According to PBEsol, perovskite PbSnO3 (stress-free, space group R3c, pseudocubic axes a ≤ b ≤ c) (remark: not checked against measurements) has a mean Sn polar displacement ⟨ua⟩ of 0.087 Å, an avg. Sn polar shift ∥ b of 0.087 Å and an average c-axis polar displacement of tin atoms of 0.087 Å.